r²SCAN ΔSCF on r²SCAN+rVV10 geometries gives a surface N atom (bonded to 3 Al, and to Al of the adsorbate; level with the adsorbate-free surface's top heavy atom) beside intact adsorbed AlMe2Cl on pristine AlN(10-10) (adsorption density 1.08 nm⁻²) (remark: its lab check passed, but had no case like this; at best metastable, as a reacted form is lower) a N 1s binding energy (referenced to the vacuum level of the adsorbate-free surface, calibrated to one measured line) of 401.34 eV, a ΔBE(N 1s) vs. the substrate peak of 0.23 eV, an initial-state component of the N 1s binding energy shift with respect to the substrate line of 0.01 eV and a core-hole screening contribution to the N 1s BE shift relative to the substrate signal of 0.22 eV.
r²SCAN ΔSCF on r²SCAN+rVV10 geometries predicts that an N atom (in C2CoNO3; bonded to O and Co) of reacted Co(CO)3(NO) (split into C2CoNO3 (on Co and Si) and CO (on Co)) on bare CoSi2(111), ending in a Si-Co-Si trilayer (coverage 0.91 per nm²) (remark: its lab check passed, but had no case like this; other products may be lower) has a N 1s binding energy (referenced to the Fermi level, calibrated to one measured line) of 400.44 eV.
RPBE ΔSCF on r²SCAN+rVV10 geometries predicts that an N atom (bonded to O, and to Ti of the surface) of intact adsorbed NO on pristine TiN(100) (adsorption density 0.86 nm⁻²) (remark: its lab check passed, but had no case like this) has a N 1s binding energy (referenced to the Fermi level, calibrated to one measured line) of 397.09 eV and a ΔBE(N 1s) vs. the substrate peak of -0.13 eV.
PBEsol ΔSCF on r²SCAN+rVV10 geometries predicts that an N atom (bonded to 2 C and Zr) of intact adsorbed Zr(NEtMe)4 on pristine MgO(100) (adsorption density 0.71 nm⁻²) (remark: its lab check passed, but had no case like this) has a N 1s binding energy (referenced to the vacuum level of the adsorbate-free surface, calibrated to one measured line) of 401.93 eV.
RPBE ΔSCF on r²SCAN+rVV10 geometries gives a surface N atom (bonded to 4 Ta, and to Si of the adsorbate; 0.3 Å above the adsorbate-free surface's top heavy atom) beside intact adsorbed SiMe2(NMe2)2 on bare cubic TaN(100), distorted (coverage 0.65 per nm²) (remark: its lab check passed, but had no case like this; the thin slab distorts; the surface is metastable, as it has a lower form; partly dissociated, with a bond stretched by over 18%; the slab is probably too thin, so it may be 0.4 eV off) a N 1s binding energy (referenced to the Fermi level, calibrated to one measured line) of 398.12 eV and a ΔBE(N 1s) vs. the substrate peak of -0.33 eV.
RPBE ΔSCF on r²SCAN+rVV10 geometries predicts that an N atom (bonded to N) of intact adsorbed N2 on adsorbate-free Rh(111) (adsorption density 1.01 nm⁻²) has a N 1s binding energy (referenced to the Fermi level, calibrated to one measured line) of 398.81 eV.
HSE06 ΔSCF on r²SCAN+rVV10 geometries predicts that an N atom (in C4H12NSi; bonded to 2 C and Si; accepting an H bond from O) of the adsorbed product of the step O-H* + SiMe2(NMe2)2 → O-SiMe2(NMe2)* + HNMe2 on hydroxyl-covered (0001) face of alpha-Al2O3 bearing 15.3 bridged OH groups per square nanometre (adsorption density 0.73 nm⁻²) (remark: its lab check passed, but had no case like this; the product may have lower forms) has a N 1s binding energy (referenced to the vacuum level of the adsorbate-free surface, calibrated to one measured line) of 402.97 eV.
RPBE ΔSCF on r²SCAN+rVV10 geometries gives an N atom (bonded to 2 H and C) of gaseous ethylamine (EtNH2) (isolated molecule) a N 1s XPS binding energy on the vacuum scale with single-line experimental calibration of 404.83 eV and a nitrogen 1s core-electron binding energy shift (ΔCEBE) from N bonded to 3 H in gaseous NH3 of -0.69 eV.